Relaxed structures from a DFT study of the N vacancy at the perfect screw dislocation in BN (F-43m)

They can include metastable forms and reference structures, such as a clean host or a free molecule. Learned potentials proposed many of the starting structures, and made any amorphous part.

The defect in the perfect supercell (B288N287, charge -2, net moment 1 μB), relaxed in r2SCAN:
575
Lattice="13.2641 -12.5055 0 13.2641 12.5055 0 0 0 10.2107" pbc="T T T"
N 10.313 -8.85 0
N 7.366 -6.765 0.001
N 11.782 -6.77 0
N 16.201 -6.776 0
B 13.256 -6.251 0
B 8.838 -6.248 0
N 8.837 -4.683 -0.001
N 13.252 -4.689 0.002
N 17.669 -4.695 0.003
B 10.31 -4.165 0
B 14.728 -4.169 0.002
N 10.31 -2.601 0
N 14.719 -2.607 0.008
N 19.098 -2.609 0.033
B 11.786 -2.082 0.001
B 16.2 -2.091 0.005
N 11.787 -0.519 0
N 16.206 -0.523 0.008
N 20.616 -0.487 0.029
B 13.266 -0.001 0.001
B 17.695 -0.01 0.001
N 13.265 1.563 0
N 17.685 1.565 0.007
N 22.107 1.573 0.001
B 14.743 2.081 0.001
B 19.162 2.088 0.006
N 19.157 3.659 0.007
B 16.215 4.167 0
B 20.631 4.172 0.001
N 21.355 -2.603 1.25
B 22.827 -2.087 1.236
B 12.521 -10.422 1.273
N 12.522 -8.856 1.275
N 16.944 -8.856 1.274
B 9.575 -8.336 1.276
B 13.994 -8.336 1.275
N 9.574 -6.768 1.276
N 13.992 -6.773 1.276
N 18.417 -6.774 1.275
B 11.046 -6.25 1.276
B 15.468 -6.251 1.276
B 6.629 -6.25 1.276
B 19.894 -6.244 1.271
N 6.629 -4.684 1.275
N 11.045 -4.686 1.277
N 15.462 -4.692 1.279
N 19.889 -4.69 1.273
B 8.101 -4.164 1.275
B 12.52 -4.167 1.278
B 16.942 -4.168 1.28
B 21.362 -4.153 1.251
N 3.686 -2.602 1.271
N 8.102 -2.6 1.275
N 12.517 -2.604 1.279
N 16.925 -2.608 1.293
B 5.156 -2.08 1.273
B 9.576 -2.08 1.276
B 13.995 -2.086 1.281
B 18.404 -2.091 1.29
N 0.739 -0.52 1.27
N 5.157 -0.517 1.273
N 9.577 -0.517 1.275
N 13.998 -0.521 1.281
N 18.416 -0.52 1.292
N 22.843 -0.521 1.269
B 2.207 0.002 1.272
B 6.63 0.006 1.274
B 11.053 0.003 1.276
B 15.48 -0.005 1.282
B 19.897 0.004 1.29
B 24.311 -0.004 1.268
N 2.208 1.565 1.273
N 6.631 1.567 1.273
N 11.054 1.565 1.274
N 15.476 1.562 1.281
N 19.893 1.575 1.291
N 24.316 1.566 1.273
B 3.68 2.089 1.273
B 8.105 2.091 1.273
B 12.53 2.085 1.275
B 16.955 2.079 1.281
B 21.368 2.083 1.278
N 8.106 3.65 1.272
N 12.53 3.647 1.272
N 16.95 3.648 1.279
N 21.368 3.654 1.279
B 5.155 4.175 1.274
B 9.58 4.176 1.268
B 14.004 4.168 1.273
B 18.424 4.17 1.28
N 9.58 5.735 1.262
N 14.004 5.731 1.27
N 18.421 5.737 1.277
B 11.052 6.26 1.262
B 15.476 6.252 1.272
N 11.053 7.818 1.256
N 15.477 7.816 1.27
B 12.523 8.339 1.261
B 16.947 8.339 1.272
N 12.53 9.9 1.261
B 13.998 10.421 1.266
N 13.261 -10.941 2.549
B 14.732 -10.42 2.55
N 5.894 -2.6 2.55
N 23.582 -2.607 2.525
B 2.946 -2.082 2.546
B 20.637 -2.092 2.548
N 2.948 -0.518 2.548
N 25.055 -0.522 2.544
B 4.419 0.005 2.549
B 26.523 -0.001 2.546
N 4.419 1.567 2.55
N 8.842 1.566 2.549
B 5.893 2.091 2.55
B 10.318 2.088 2.548
N 5.893 3.65 2.55
N 10.318 3.647 2.545
B 7.368 4.176 2.548
B 11.792 4.171 2.545
N 7.368 5.732 2.546
N 11.794 5.731 2.54
B 8.843 6.26 2.539
B 13.265 6.253 2.543
N 8.844 7.814 2.53
N 13.268 7.814 2.539
N 17.685 7.819 2.55
B 10.314 8.34 2.531
B 14.737 8.337 2.543
N 14.742 9.901 2.542
B 11.785 10.418 2.534
N 10.312 -8.855 2.552
N 14.732 -8.857 2.551
B 11.783 -8.337 2.551
B 16.207 -8.333 2.551
N 7.366 -6.769 2.553
N 11.783 -6.771 2.552
N 16.205 -6.774 2.552
B 8.838 -6.25 2.552
B 13.257 -6.251 2.553
B 17.683 -6.248 2.553
N 8.837 -4.684 2.552
N 13.254 -4.689 2.554
N 17.679 -4.692 2.555
B 5.892 -4.165 2.55
B 10.31 -4.165 2.552
B 14.733 -4.168 2.556
B 19.161 -4.166 2.556
N 10.31 -2.601 2.553
N 14.727 -2.606 2.56
N 19.154 -2.609 2.565
B 7.366 -2.079 2.55
B 11.786 -2.082 2.554
B 16.21 -2.089 2.566
N 7.367 -0.516 2.55
N 11.787 -0.519 2.553
N 16.21 -0.523 2.564
N 20.634 -0.522 2.566
B 8.841 0.006 2.55
B 13.267 0 2.555
B 17.693 -0.008 2.567
B 22.105 -0.009 2.553
N 13.265 1.563 2.553
N 17.687 1.562 2.563
N 22.106 1.564 2.554
B 14.743 2.081 2.555
B 19.164 2.08 2.565
B 23.575 2.081 2.551
N 14.741 3.646 2.552
N 19.159 3.652 2.559
B 16.215 4.166 2.554
B 20.631 4.168 2.556
N 16.213 5.732 2.55
B 17.685 6.254 2.552
B 12.52 -10.422 3.826
N 12.522 -8.856 3.827
N 16.944 -8.856 3.827
B 9.574 -8.338 3.829
B 13.994 -8.335 3.828
N 9.574 -6.769 3.828
N 13.993 -6.773 3.828
N 18.419 -6.773 3.827
B 6.629 -6.25 3.829
B 11.046 -6.251 3.828
B 15.47 -6.25 3.83
B 19.897 -6.244 3.827
N 6.629 -4.684 3.827
N 11.045 -4.686 3.828
N 15.466 -4.691 3.831
N 19.897 -4.693 3.826
B 8.101 -4.164 3.828
B 12.52 -4.167 3.83
B 16.95 -4.168 3.837
B 21.378 -4.167 3.818
N 3.686 -2.602 3.823
N 8.101 -2.6 3.827
N 12.518 -2.604 3.83
N 16.946 -2.609 3.841
N 21.378 -2.613 3.809
B 5.156 -2.08 3.825
B 9.575 -2.08 3.828
B 13.997 -2.086 3.834
B 22.846 -2.094 3.813
N 0.738 -0.52 3.821
N 5.157 -0.517 3.825
N 9.577 -0.517 3.827
N 13.999 -0.521 3.834
N 18.429 -0.528 3.848
N 22.847 -0.524 3.824
B 2.207 0.002 3.824
B 6.63 0.006 3.826
B 11.053 0.003 3.828
B 15.483 -0.005 3.839
B 24.312 -0.006 3.825
N 2.208 1.565 3.825
N 6.63 1.567 3.826
N 11.054 1.565 3.826
N 15.477 1.562 3.835
N 19.9 1.56 3.842
N 24.316 1.564 3.826
B 3.681 2.089 3.826
B 8.105 2.091 3.825
B 12.53 2.085 3.828
B 16.957 2.076 3.839
B 21.37 2.077 3.836
N 8.106 3.649 3.824
N 12.53 3.647 3.824
N 16.951 3.647 3.833
N 21.368 3.65 3.831
B 5.156 4.176 3.827
B 9.581 4.173 3.819
B 14.004 4.168 3.826
B 18.425 4.166 3.834
N 9.585 5.725 3.813
N 14.004 5.731 3.822
N 18.421 5.735 3.829
B 11.055 6.255 3.814
B 15.476 6.252 3.824
N 11.062 7.811 3.807
N 15.477 7.816 3.822
B 12.528 8.336 3.813
B 16.947 8.339 3.824
N 12.538 9.898 3.809
B 14.001 10.421 3.816
B 18.438 -2.094 3.858
B 19.909 -0.018 3.858
N 13.262 -10.94 5.101
B 14.732 -10.419 5.102
N 10.313 -8.854 5.104
N 14.732 -8.857 5.103
B 11.783 -8.337 5.104
B 16.207 -8.333 5.104
N 7.365 -6.768 5.105
N 11.782 -6.771 5.104
N 16.204 -6.774 5.105
B 13.256 -6.252 5.105
B 8.837 -6.25 5.104
B 17.683 -6.246 5.107
N 8.837 -4.684 5.104
N 13.253 -4.689 5.105
N 17.679 -4.693 5.108
B 5.892 -4.164 5.103
B 10.31 -4.165 5.104
B 14.731 -4.169 5.108
B 19.169 -4.163 5.121
N 5.893 -2.6 5.102
N 10.31 -2.601 5.104
N 14.726 -2.607 5.107
N 19.17 -2.617 5.129
N 23.612 -2.611 5.069
B 2.947 -2.082 5.098
B 7.365 -2.079 5.103
B 11.786 -2.082 5.106
B 16.215 -2.093 5.121
N 2.948 -0.518 5.1
N 7.367 -0.516 5.103
N 11.787 -0.519 5.105
N 16.215 -0.525 5.117
N 20.647 -0.535 5.133
N 25.059 -0.521 5.096
B 4.418 0.005 5.101
B 8.841 0.006 5.103
B 13.266 0 5.108
B 17.707 -0.018 5.133
B 22.108 -0.016 5.121
B 26.523 -0.001 5.099
N 4.419 1.567 5.102
N 8.842 1.566 5.102
N 13.265 1.563 5.106
N 17.691 1.558 5.117
N 22.108 1.565 5.108
B 5.893 2.091 5.102
B 10.317 2.088 5.102
B 14.743 2.081 5.109
B 19.17 2.071 5.124
B 23.575 2.08 5.106
N 5.893 3.65 5.102
N 10.319 3.647 5.098
N 14.74 3.647 5.104
N 19.16 3.65 5.11
B 7.368 4.178 5.101
B 11.792 4.171 5.099
B 16.215 4.166 5.107
B 20.632 4.168 5.108
N 7.369 5.731 5.099
N 11.795 5.73 5.094
N 16.213 5.733 5.103
B 8.847 6.257 5.089
B 13.265 6.253 5.096
B 17.685 6.254 5.104
N 8.857 7.791 5.076
N 13.27 7.814 5.092
N 17.685 7.82 5.102
B 10.318 8.337 5.083
B 14.738 8.338 5.096
N 14.746 9.901 5.093
B 11.794 10.416 5.084
B 20.668 -2.112 5.168
N 21.455 -2.662 6.321
B 12.52 -10.422 6.379
N 12.522 -8.855 6.379
N 16.943 -8.857 6.379
B 9.575 -8.334 6.382
B 13.993 -8.336 6.38
N 9.574 -6.766 6.38
N 13.99 -6.774 6.38
N 18.416 -6.775 6.38
B 15.465 -6.252 6.382
B 6.629 -6.249 6.381
B 11.046 -6.249 6.381
B 19.895 -6.234 6.38
N 6.629 -4.683 6.38
N 11.045 -4.685 6.381
N 15.457 -4.695 6.382
N 19.895 -4.689 6.381
B 8.101 -4.164 6.38
B 12.52 -4.167 6.382
B 16.941 -4.169 6.39
B 21.382 -4.136 6.37
N 3.685 -2.602 6.376
N 8.101 -2.6 6.38
N 12.517 -2.604 6.382
N 16.925 -2.614 6.385
B 5.156 -2.079 6.378
B 9.575 -2.08 6.38
B 13.997 -2.086 6.384
B 18.461 -2.113 6.448
B 22.831 -2.109 6.364
N 0.742 -0.519 6.373
N 5.157 -0.517 6.378
N 9.577 -0.517 6.38
N 13.998 -0.522 6.385
N 18.437 -0.535 6.41
N 22.85 -0.522 6.38
B 2.207 0.003 6.376
B 6.629 0.006 6.379
B 11.053 0.003 6.381
B 15.483 -0.006 6.39
B 24.308 -0.007 6.378
N 2.209 1.566 6.378
N 6.63 1.567 6.378
N 11.053 1.565 6.38
N 15.476 1.562 6.386
N 19.903 1.565 6.396
N 24.318 1.568 6.379
B 3.68 2.089 6.378
B 8.105 2.092 6.378
B 12.53 2.085 6.38
B 16.958 2.077 6.39
B 21.37 2.082 6.391
N 8.106 3.649 6.377
N 12.529 3.648 6.378
N 16.95 3.648 6.384
N 21.369 3.658 6.382
B 5.155 4.177 6.379
B 9.581 4.174 6.374
B 14.004 4.168 6.379
B 18.425 4.168 6.385
N 9.585 5.725 6.369
N 14.004 5.732 6.376
N 18.421 5.737 6.381
B 11.054 6.257 6.369
B 15.475 6.253 6.377
N 11.062 7.812 6.363
N 15.477 7.817 6.375
B 12.529 8.338 6.367
B 16.947 8.34 6.377
N 12.551 9.899 6.359
B 14.005 10.421 6.368
B 19.937 -0.056 6.452
B 13.261 -12.504 7.65
N 23.644 -2.604 7.611
N 25.067 -0.515 7.648
N 11.794 5.732 7.649
B 8.845 6.258 7.643
N 8.853 7.8 7.636
N 13.269 7.816 7.647
B 10.319 8.349 7.639
N 14.743 9.902 7.65
B 11.806 10.419 7.63
N 13.264 -10.938 7.654
B 14.732 -10.419 7.654
N 14.731 -8.858 7.656
N 10.317 -8.844 7.657
B 11.784 -8.332 7.656
B 16.203 -8.335 7.656
N 7.366 -6.765 7.657
N 11.783 -6.768 7.657
N 16.196 -6.782 7.657
B 13.255 -6.251 7.657
B 17.671 -6.251 7.657
B 8.838 -6.248 7.657
N 8.837 -4.683 7.657
N 13.251 -4.689 7.658
N 17.653 -4.716 7.66
B 5.892 -4.164 7.655
B 10.31 -4.164 7.657
B 14.728 -4.169 7.659
B 19.144 -4.134 7.664
N 19.057 -2.663 7.699
N 5.893 -2.6 7.655
N 10.31 -2.601 7.657
N 14.72 -2.608 7.661
B 2.946 -2.082 7.652
B 7.365 -2.079 7.656
B 11.786 -2.082 7.658
B 16.207 -2.094 7.665
N 2.948 -0.518 7.653
N 7.367 -0.516 7.655
N 11.787 -0.519 7.658
N 16.209 -0.525 7.665
N 20.674 -0.46 7.729
B 4.418 0.005 7.654
B 8.841 0.006 7.656
B 13.266 -0.001 7.659
B 17.703 -0.016 7.673
B 22.096 -0.002 7.674
N 4.419 1.566 7.655
N 8.842 1.567 7.655
N 13.264 1.563 7.658
N 17.688 1.564 7.665
N 22.12 1.592 7.66
B 5.892 2.091 7.655
B 10.317 2.089 7.655
B 14.743 2.081 7.66
B 19.168 2.08 7.667
B 23.578 2.093 7.657
N 5.892 3.649 7.655
N 10.318 3.648 7.653
N 14.74 3.647 7.657
N 19.158 3.657 7.661
B 7.367 4.178 7.653
B 11.792 4.172 7.653
B 16.215 4.167 7.658
B 20.631 4.172 7.659
N 7.367 5.731 7.653
N 16.213 5.733 7.655
B 13.264 6.255 7.65
B 17.685 6.255 7.656
N 17.685 7.82 7.655
B 14.737 8.339 7.65
B 21.262 -2.413 8.711
B 22.869 -2.051 8.831
B 12.524 -10.415 8.931
N 12.525 -8.851 8.933
N 16.942 -8.859 8.932
B 9.575 -8.332 8.934
B 13.994 -8.334 8.933
N 9.575 -6.765 8.934
N 13.99 -6.773 8.934
N 18.41 -6.782 8.933
B 15.464 -6.252 8.934
B 6.629 -6.249 8.934
B 11.047 -6.249 8.934
B 19.883 -6.249 8.929
N 6.629 -4.683 8.933
N 11.045 -4.685 8.934
N 15.455 -4.695 8.937
N 19.871 -4.709 8.933
B 8.101 -4.163 8.933
B 12.519 -4.167 8.935
B 16.934 -4.17 8.932
B 21.333 -4.196 8.885
N 3.685 -2.602 8.93
N 8.102 -2.6 8.933
N 12.517 -2.604 8.936
B 5.155 -2.079 8.931
B 9.576 -2.08 8.933
B 13.995 -2.086 8.937
B 18.42 -2.111 8.917
N 0.74 -0.519 8.928
N 5.157 -0.517 8.931
N 9.577 -0.517 8.933
N 13.997 -0.522 8.937
N 18.421 -0.524 8.944
N 22.884 -0.476 8.928
B 2.206 0.002 8.93
B 6.629 0.006 8.931
B 11.053 0.003 8.934
B 15.48 -0.006 8.938
B 19.918 -0.006 8.936
B 24.323 0.015 8.928
N 2.208 1.565 8.931
N 6.63 1.567 8.931
N 11.053 1.565 8.932
N 15.476 1.562 8.937
N 24.328 1.582 8.932
B 3.679 2.088 8.931
B 8.105 2.092 8.931
B 12.53 2.085 8.933
B 16.956 2.079 8.938
B 21.368 2.089 8.934
N 12.529 3.648 8.93
N 16.95 3.649 8.936
N 8.105 3.65 8.93
N 21.369 3.661 8.937
B 5.152 4.173 8.932
B 9.58 4.176 8.928
B 14.004 4.168 8.931
B 18.424 4.17 8.936
N 9.581 5.732 8.925
N 14.004 5.732 8.929
N 18.421 5.738 8.934
B 11.053 6.261 8.923
B 15.476 6.253 8.93
N 11.058 7.817 8.919
N 15.477 7.817 8.928
B 12.525 8.341 8.922
B 16.947 8.34 8.93
N 12.538 9.901 8.921
B 13.999 10.422 8.926
N 16.905 -2.612 8.952
N 19.891 1.59 8.951
N 13.264 -10.939 10.208
B 14.732 -10.419 10.208
N 14.732 -8.857 10.209
B 11.784 -8.335 10.209
B 16.205 -8.334 10.209
B 17.678 -6.249 10.209
B 5.892 -4.164 10.208
B 19.147 -4.161 10.209
N 5.893 -2.6 10.208
N 23.579 -2.599 10.177
B 2.946 -2.082 10.205
B 7.366 -2.079 10.208
B 20.542 -2.069 10.185
N 2.947 -0.519 10.206
N 7.367 -0.516 10.208
N 25.062 -0.516 10.205
B 4.418 0.005 10.207
B 8.841 0.006 10.209
B 22.104 -0.004 10.201
B 26.524 0 10.205
N 4.419 1.566 10.208
N 8.842 1.567 10.208
B 5.892 2.091 10.208
B 10.317 2.089 10.207
B 23.576 2.086 10.207
N 5.892 3.649 10.208
N 10.318 3.649 10.205
N 14.74 3.647 10.209
B 7.367 4.177 10.206
B 11.792 4.172 10.205
N 7.365 5.732 10.205
N 11.793 5.732 10.201
N 16.213 5.733 10.208
B 8.838 6.266 10.194
B 13.265 6.255 10.203
B 17.685 6.255 10.209
N 8.831 7.832 10.182
N 13.268 7.816 10.2
N 17.685 7.82 10.208
B 14.737 8.338 10.203
B 10.304 8.356 10.181
N 14.742 9.901 10.203
B 11.779 10.422 10.191
